Simulation summary

the reaction Al(CH3)2Cl* → Al(CH3)Cl* + CH3* on Al/Rh-terminated RhAl(110) precovered with 11.9 F per nm², 1.01 nm² cell by RPBE//rev-vdW-DF2 (remark: the surface itself rearranges; the layer rearranges into a higher form than its reference, and a lower one may exist; an adsorbed state may be short-lived; it may split as it lands; the layer has a lower arrangement that the search missed; the saddle has no imaginary mode on a rigid slab; may include a further rebuilding of the surface) → activation barrier relative to the adsorbed reactant 0.00 eV
clean AlAs(110), neutral Be atom on Al's site, 1.36 nm² cell by RPBE//r2SCAN+rVV10 (remark: r2SCAN+rVV10 missed its lab check; may include the trapping of the dopant's carrier) → surface segregation energy referenced to layer 6, negative if favored -0.13 eV, 6th-to-2nd-layer segregation energy, negative when segregation is favoured 0.11 eV, energy change on moving the atom from the sixth layer to the third layer 0.02 eV, energy of the atom in the fourth layer relative to the sixth layer 0.00 eV
α-quartz SiO2 in P3221, S on O's site next to interstitial F, charge 0, spin 1/2, about C1 symmetry, nucleus: O with 2 Si at 1.60 to 1.61 Å, 2.65 Å from the atom with the most spin by r2SCAN on HSE06 geometries → ¹⁷O quadrupole coupling constant -5.23 MHz, net spin within the atom's Voronoi cell 0.071 electrons
surface reaction SiCl4_ad → SiCl3_ad + Cl_ad on Si-terminated Mo3Si(110) in the presence of 8.9 coadsorbed C per nm², in-plane cell area 1.35 nm² by RPBE//rev-vdW-DF2 (remark: not checked against measurements; the surface itself rearranges; an adsorbed state may be short-lived; may include a further rebuilding of the surface) → ΔEr (each adsorbed species calculated separately) -1.11 eV
ordered Ga0.125Al0.875N in Cm, carbon substituting for aluminum, ordered alloy, 4b site with 4 N nearest neighbors at an average distance of 1.89 Å, under the growth conditions most favorable for the defect, Δμ_C = 0 eV and Δμ_Al = -2.23 eV relative to the elemental phases by r2SCAN with HSE06 band edges (remark: not checked against measurements) → ΔEf(q = -2) with the Fermi energy at the VBM 14.95 eV
Nb diffusion along the Σ7 (321)[-111] symmetric tilt grain boundary in bcc Mo by r2SCAN meta-GGA (remark: this method missed its lab check; may depend on the cell's width) → minimum activation energy over directions, referenced to bulk diffusion -1.31 eV, activation energy of the triple product sδD_gb minus that of bulk diffusion (easiest direction) -1.58 eV
amorphous In-Ga-Zn oxide (In:Ga:Zn = 1:3:6), O atom (bonded to 1 In, 1 Ga and 2 Zn; 3.10 Å from the defect) at an O vacancy holding one H (charge +1; as H on metal; the missing O was bonded to 1 Ga and 3 Zn; nearest metals Ga at 1.7 Å, Zn at 2.0 Å, Zn at 2.1 Å, Zn at 2.6 Å and Zn at 3.4 Å) by HSE06 on r2SCAN geometries (remark: such values missed their lab check; a learned potential made the glass) → C_Q (e²qQ/h) of ¹⁷O 3.66 MHz
β-Si3N4(10-10) with 4.5 NH2 and 4.5 NH per nm², etch step (*N)2Si(OH)2 + H2O(g) + H2O(g) → (*N)Si(OH)3 + *NH + H2O(g) (H2O breaking the Si-N back bond, with a second H2O as the proton's relay; once the site has reacted with 1 H2O), 1.32 nm² cell by transition-state theory on RPBE//r2SCAN+rVV10 (remark: r2SCAN+rVV10 missed its lab check on barriers) → base-10 logarithm of the first-order rate constant in s⁻¹ for reaction of the adsorbed reactant at 25 °C -33.5, base-10 logarithm of the first-order rate constant in s⁻¹ for reaction of the adsorbed reactant at 250 °C -14.4, base-10 logarithm of the first-order rate constant in s⁻¹ for reaction of the adsorbed reactant at 600 °C -4.3
alpha-alumina in R-3c, platinum interstitial, total magnetic moment 1 μB for q = -1 and 0 μB for q = -2, metastable configuration at q = -2 by r2SCAN meta-GGA (remark: one charge is never the lowest (negative U); such values missed their lab check) → emission FWHM at 0 K for hole capture in charge state -2 0.58 eV
aminated m-HfO2(001) (3.8 μ-NH2 nm⁻², 3.8 μ-OH nm⁻²), C atom (bonded to 2 O, and to O of the surface) of intact adsorbed CO2, adsorption density 0.95 nm⁻² by r2SCAN+rVV10 (remark: the surface is metastable, as it has a lower form; at best metastable, as a reacted form is lower) → d_min(C–O) 1.20 Å, max. C-O bond distance 1.28 Å, carbon–oxygen bond distance to the surface 1.44 Å, z coordinate relative to the highest non-hydrogen atom of the slab without adsorbate 1.0 Å
luzonite-type Ga0.75Al0.25As, gold substituting for gallium, ordered alloy by HSE06 hybrid DFT → photoluminescence linewidth at room temperature for recombination of a conduction-band electron with the defect in charge state -1 0.23 eV
initially bare (110)-oriented rutile TiO2 after replacement of 5.2 × 10¹⁴ O atoms/cm² with 2 Br per atom removed, reaction O(surface) + Br2(g) → 2 Br(surface) + 1/2 O2(g), surface area of 1.15 nm² per cell by RPBE//r2SCAN+rVV10 (remark: not checked against measurements; a rebuilt layer, which a real surface needn't reach; sensitive to the slab's thickness) → ΔEr averaged over coverage from 0 to this value 1.55 eV
gaseous Mo(CH3CH(CH3)O)Cp(CO)2 by ωB97X-D3(BJ) → dipole moment μ 2.92 D
zinc-blende GaSb in F-43m, Be on Ga's site next to a vacancy of Sb, charge 0, Cs symmetry by RPBE at r2SCAN's lattice → mean Be–Sb distance over 3 neighbors of the defect Be atom in a 64-site cell with one k-point 2.401 Å
a 6-layer stack of WS2 in AbA BcB CaC AbA CaC AbA stacking, sites lettered from the bottom, anions in capitals by r2SCAN+rVV10 → in-plane lattice constant held at the single-layer value 3.173 Å, electrostatic potential offset between vacuum plateaus (top minus bottom) -162.9 mV, vertical electric polarisation P_2D (upwards taken as positive) -1.442 pC/m
dication [Zr(H2PO4)2(H2O)6]²⁺ in water, square antiprismatic, singlet, ligand bound by 2 phosphoryl O, protonated at phosphoryl O ×4; ligand, in any protonation state: phosphate by B3LYP-D4/C-PCM with no outer waters → shortest Zr–O bond length to the ligand's phosphoryl O atoms 2.054 Å, longest bond from Zr to a ligand phosphoryl O 2.079 Å, shortest Zr–O(aqua) bond length 2.253 Å, longest Zr–water bond distance 2.312 Å
zinc-blende AlAs in F-43m, interstitial O, charge -2 by HSE06 (partly with r2SCAN force constants) + T-matrix (remark: not checked against measurements; the defect's scattering is probably a little low; a charged defect's resonance can depend on the cell's size) → lowest resonance frequency in phonon scattering from the phase shifts, including broad resonances 3.7 THz
the reaction Hf(N(CH3)2)2(NH3)(Cp)* → Hf(N(CH3)2)2(NH2)(Cp)* + H* on Hf/N-terminated HfN(100) by harmonic transition-state theory on optB88-vdW//rev-vdW-DF2 (remark: the same calculation in rev-vdW-DF2 missed its lab check on barriers; the barrier may be too low, as DFT didn't follow the whole path) → log10 of the forward rate constant in s⁻¹ at 200 °C 4.7, log10 of the forward rate constant in s⁻¹ at 300 °C 6.2, log10 of the forward rate constant in s⁻¹ at 400 °C 7.2, log₁₀(k_−1/s⁻¹), reverse step, per site with θ = 1 for each reacting adsorbate, T = 300 °C -9.5
a-Ga-Zn-O (cation ratio Ga:Zn = 5:1), O atom (bonded to 3 Ga; 3.84 Å from the defect) at an O vacancy holding two H (charge +2; as one H on metal and a hydroxyl; the missing O was bonded to 3 Ga; nearest metals Ga at 1.9 Å, Ga at 2.0 Å, Ga at 2.1 Å, Zn at 3.0 Å and Ga at 3.1 Å) by LAK on r2SCAN geometries (remark: such values missed their lab check; a learned potential made the glass) → C_Q (e²qQ/h) of ¹⁷O 3.20 MHz
Al3V (vanadium trialuminide) in I4/mmm, site-exchange disorder, D022 ordering, S = 0.00 on a scale where 1 is full order and 0 complete disorder, spin-polarized from parallel moments, frozen ions, averaged over all directions by PBEsol + Kubo-Greenwood (remark: not checked against measurements; a cell changed shape, which a film might not allow) → residual resistivity ρ_↑ of the spin channel parallel to the initial magnetic moments 270 μΩ-cm, residual resistivity ρ_↓ of the spin channel antiparallel to the initial magnetic moments 270 μΩ-cm
a-In-Ga-O (cation ratio In:Ga = 1:2), In atom (bonded to 5 O; 3.04 Å from the defect) at interstitial H (charge -1; as a hydroxyl; nearest metals Ga at 2.4 Å, Ga at 2.6 Å, In at 2.6 Å, Ga at 2.7 Å and In at 3.0 Å) by r2SCAN meta-GGA (remark: such values missed their lab check, which had only other elements; a learned potential made the glass; metals trap two of the electrons, and in HSE06 such forms are almost never as stable as charge +1; the sign means little, as η is near 1) → ¹¹⁵In quadrupolar coupling constant C_Q -335 MHz, quadrupole asymmetry parameter η 0.92
gaseous Ru(allyl)I(CO), name: (allyl)(carbonyl)iodoruthenium by binary-encounter-Bethe (BEB) theory on G0W0 levels//ωB97X-D3(BJ) (remark: not checked against measurements) → total electron impact ionisation cross-section at 10 eV 0.799 Å², total electron impact ionisation cross-section at 12 eV 2.60 Å², total electron impact ionisation cross-section at 15 eV 5.49 Å², total electron impact ionisation cross-section at 20 eV 10.2 Å², total electron impact ionisation cross-section at 30 eV 16.9 Å², total electron impact ionisation cross-section at 50 eV 21.8 Å²
a single In adatom at a B step (with a triangular microfacet) of Au(111) by transition-state theory on PBEsol with r2SCAN+rVV10's prefactor (remark: the same calculation in r2SCAN+rVV10 missed its lab check on barriers; the prefactor is assumed, and may be tenfold off) → step-down rate per path via exchange with a step-edge atom at 25 °C 2.8e+08 s⁻¹, step-down rate per path via exchange with a step-edge atom at 100 °C 1.5e+09 s⁻¹, step-down rate per path via exchange with a step-edge atom at 250 °C 1e+10 s⁻¹, step-down rate per path via exchange with a step-edge atom at 400 °C 2.9e+10 s⁻¹
reaction Ni(Me-amd)2* → Ni(Me-amd)* + Me-amd* on Ni/Si-terminated NiSi(111) precovered with 7.8 Ni per nm², 1.54 nm² cell, Me-amd: N,N'-dimethylacetamidinate by RPBE//rev-vdW-DF2 (remark: the saddle has no imaginary mode on a rigid slab) → transition-state energy referenced to the vapor-phase reactant -1.57 eV, change in apparent activation energy relative to the clean surface, both measured from the gas phase 0.63 eV
a-Ga-Zn-O (cation ratio Ga:Zn = 1:2), Zn atom (bonded to 5 O; to 4 O without the defect; 2.61 Å from the defect) at interstitial H (charge +1; as a hydroxyl; nearest metals Ga at 2.4 Å, Zn at 2.5 Å, Zn at 2.6 Å, Zn at 2.8 Å and Ga at 2.9 Å) by r2SCAN meta-GGA (remark: such values missed their lab check; a learned potential made the glass; includes a lasting rearrangement of the glass; the sign means little, as η is near 1) → C_Q(⁶⁷Zn) 20.8 MHz, quadrupole asymmetry parameter η 0.91
EtCpH on Rh(100), EtCpH: 1-ethylcyclopentadiene by r2SCAN+rVV10//rev-vdW-DF2 (remark: the same calculation in rev-vdW-DF2 missed its lab check on binding energies) → harmonic free energy of adsorption at 10 Pa and 200 °C -1.72 eV, harmonic free energy of adsorption at 10 Pa and 300 °C -1.42 eV, harmonic free energy of adsorption at 10 Pa and 400 °C -1.13 eV
partially F-terminated AlN(0001) (three F to every four top Al atoms), C atom (bonded to 3 H and Al, and to Al of the surface; one of 2 alike) of intact adsorbed AlMe3, adsorption density 1.00 nm⁻² by r2SCAN on r2SCAN+rVV10 geometries (remark: the slab has an unscreened polarization field; a bond of the surface opens) → C Bader charge (ground state) -1.17 e, final-state Bader charge of C, including the core-hole charge -1.60 e, adsorbate Bader electron gain in the core-hole state (overstates charge transfer) 0.18
O_i in low-density a-InGaZnO4 (ρ = 5.24 g/cm³), at a site where it rests at charge 0 as a peroxide ion, with O bonded to Zn at 1.96 Å, Zn at 2.10 Å, In at 2.23 Å, and O bonded to Zn at 2.01 Å, In at 2.32 Å, Fermi level at the conduction band minimum, against ½O2 by DD-PBE0 (remark: a learned potential made the glass; not checked against measurements, and a related check on crystals missed; one site in one model; a lower form exists) → energy of formation for charge state -2 -2.23 eV
lone Mg adatom on stepped Pt(111) at the B step (triangular microfacet) by transition-state theory on r2SCAN+rVV10 with PBEsol's prefactor (remark: this method missed its lab check on barriers; the slab's magnetism may be an artefact) → hop frequency per pathway on the terrace at 25 °C 1e+10 s⁻¹, hop frequency per pathway on the terrace at 100 °C 3.3e+10 s⁻¹, hop frequency per pathway on the terrace at 250 °C 1.2e+11 s⁻¹
TaN in P-62m, B migration by the interstitial mechanism, at rest B takes a site of N and pushes that atom out, at the highest saddle for diffusion along [001], B next to 1 N, host N displaced off the lattice sites by r2SCAN meta-GGA (remark: rough, from a coarse k-mesh) → relaxation volume 11.2 Å^3
amorphous multicomponent oxide with In, Ga and Zn cations in a mole ratio of 4:1:1, O atom (bonded to 4 In; 3.66 Å from the defect) at an O vacancy holding one H (charge -1; as H on metal; the missing O was bonded to 4 In; nearest metals In at 1.9 Å, In at 1.9 Å, In at 2.2 Å, In at 2.7 Å and In at 3.9 Å) by r2SCAN meta-GGA (remark: such values missed their lab check; a learned potential made the glass; it may ionize in a larger cell; metals trap two of the electrons, and in HSE06 such forms are almost never as stable as charge +1; the sign means little, as η is near 1) → C_Q (e²qQ/h) of ¹⁷O -1.73 MHz, quadrupole asymmetry parameter η 0.96
adsorbate cyclo[CCCHCHCH] on a Ti5Si3(0001) slab with Si and Ti both in the terminating layer by rev-vdW-DF2 (remark: the program warned about an electronic state) → net atoms-in-molecules (AIM) charge of the adsorbate -1.78 e, Δφ on adsorption at 1.44 nm² per adsorbate -0.30 eV, highest harmonic vibrational frequency of the adsorbate 3134 cm-1